First-principles data

| Formula | Space group | System | Theory | Onset of strong absorption (10 per μm) [eV] | Reflectance at 589 nm [%] | Refractive index at 589 nm | Extinction coefficient at 589 nm | Refractive index at 193 nm | Extinction coefficient at 193 nm |
|---|---|---|---|---|---|---|---|---|---|
| SnSeO5 | C2/c | at 3 GPa | HSE | 5.330 | 8.416 | 1.817 | 0.000 | 2.002 | 0.423 |
| RhFeLa2O6 | R-3 | - | r²SCAN | 1.369 | 17.84 | 2.422 | 0.286 | 2.426 | 1.143 |
| Sr3PbTi2O9 | P-3m1 | - | HSE | 4.622 | 14.07 | 2.200 | 0.000 | 1.706 | 1.134 |
| AlGa2ScN4 | Pmm2 | - | MVS | 4.238 | 16.31 | 2.355 | 0.000 | 2.770 | 1.654 |